We ran r²SCAN+rVV10 on a shorted capacitor of polar (Pca21) Hf0.5Zr0.5O2 (001) on Ti-ended TiN(111) and under Au(111) (8 cation planes thick, ordered alloy, rock-salt TiN and fcc Au strained to fit the film, abrupt single-domain model, polarization counted from cubic fluorite, polarized toward the top interface, at the interface that the polarization points toward) (remark: not checked against measurements; an electrode reconstructed; the film reconstructed here) and found that its density of atomic contacts across the interface between film-side Hf and electrode-side Au is 11.4 per nm², its shortest Hf(film)–Au(electrode) distance is 2.83 Å, its average Hf–Au contact length (Hf in the film, Au in the electrode) is 3.20 Å, its density of atomic contacts across the interface between film-side Zr and electrode-side Au is 11.4 per nm², its shortest Zr(film)–Au(electrode) distance is 2.84 Å and its average Zr–Au contact length (Zr in the film, Au in the electrode) is 3.17 Å.